a free-standing (100) film of 4 cation layers cut from polar orthorhombic (Pca21) ZrO2 (polar axis c, with 2 × (O replaced by 2 F) on each face per 26 Å² cell) was studied in r2SCAN+rVV10 (remark: the same calculation in HSE06 missed its lab check; the k-mesh can miss a band edge), where its ionization energy (IE) from the bulk VBM to the mean vacuum level of the two faces equals 9.39 eV.

Within one-shot HSE06 on r2SCAN+rVV10 orbitals and geometries, a free-standing Hf0.5Zr0.5O2 slab (parent phase: polar orthorhombic Pca21, orientation: (011), cation layers: 8) (polar axis c, Hf and Zr in alternate planes, with 3 H2O taken up on each face and 1 × (H⁺ taken off on the positive face and H⁺ added on the negative face) per 37 Å² cell) (remark: not checked against measurements; sensitive to the arrangement of H; the k-mesh can miss a band edge) is found to have an ionization energy at the positive polar face of 7.22 eV, an E_vac − E_VBM at the negative polar surface of 6.39 eV, an E_vac − E_CBM at the positive polar face of 1.45 eV, an E_vac − E_CBM at the negative polar face of 0.62 eV and a theoretical band-gap energy (counting any surface states) of 5.8 eV.

Within one-shot HSE06 on r2SCAN+rVV10 orbitals and geometries, a freestanding polar orthorhombic (Pmn2_1) HfO2 (110) slab with 5 cation layers (indexed on a 3.4 × 5.1 × 3.8 Å cell, at -3% biaxial strain, bare) (remark: not checked against measurements; the k-mesh can miss a band edge) is found to have an ionization energy averaged over both surfaces of 8.00 eV, an electron affinity referenced to the mean vacuum level of the two surfaces of 2.32 eV and a theoretical band-gap energy (counting any surface states) of 5.7 eV.